Computed values

clean Cu(100), one impact of a neutral 25 eV Ar atom, incident along the normal, aimed at a point 0.1 Å from the highest Cu atom, on a line that passes 0.10 Å from Cu at the top and 1.69 Å from Cu 1.8 Å below the top, slab at 0 K by r²SCAN molecular dynamics (remark: not checked against measurements; one trajectory, not a mean) => number of unrestored bonds in the slab between the remaining atoms, after relaxing 10, post-relaxation number of new bonds between the remaining slab atoms 10
α-cristobalite SiO2(101) slab bearing 4.9 fluorine atoms per square nanometer, one impact of a neutral 25 eV Ar atom, incident along the normal, aimed at a point 0.1 Å from the highest Si atom, on a line that passes 0.72 Å from F 1.3 Å above the top and 0.10 Å from Si 0.1 Å below the top, slab at 0 K by r²SCAN molecular dynamics (remark: not checked against measurements; one trajectory, not a mean) => number of unrestored bonds in the slab between the remaining atoms, after relaxing 1, post-relaxation number of new bonds between the remaining slab atoms 2
clean Si(100)-p(2×2) asymmetric-dimer surface after addition of 10.2 Cl/nm², one impact of a neutral 25 eV Kr atom, incident along the normal, on a line that passes 1.55 Å from Cl 0.7 Å below the top and 1.81 Å from Cl 1.9 Å below the top, slab at 0 K by r²SCAN molecular dynamics (remark: not checked against measurements; one trajectory, not a mean) => number of unrestored bonds in the slab between the remaining atoms, after relaxing 5, post-relaxation number of new bonds between the remaining slab atoms 5
hydroxylated m-HfO2(-111) (2.3 terminal + 2.3 bridging OH nm⁻²) after 3.1 nm⁻² OH → Cl exchanges, one impact of a neutral 50 eV Ar atom, incident along the normal, aimed at a point 0.1 Å from the highest Hf atom, on a line that passes 1.87 Å from O at the top and 0.10 Å from Hf 1.0 Å below the top, slab at 0 K by r²SCAN molecular dynamics (remark: not checked against measurements; the pseudopotentials make the closest collision's repulsion too high; one trajectory, not a mean) => number of unrestored bonds in the slab between the remaining atoms, after relaxing 2, post-relaxation number of new bonds between the remaining slab atoms 0.00